Computed values

Calculations on He_i at the 90° Si-core Shockley partial in silicon carbide in F4̄3m (Burgers vector 1/6⟨112⟩, line along ⟨110⟩, glide plane (111), core structure: glide set, with the double-period reconstruction, one defect per 12.3 Å of line) with r2SCAN meta-GGA yield a shortest interatomic distance from He in the bulk crystal (charge state 0) of 1.94 Å, a Löwdin partial charge of He in the bulk for the 0 charge state of 0.14 e and a ΔV_rel (bulk, q = 0) of 3.9 Å3.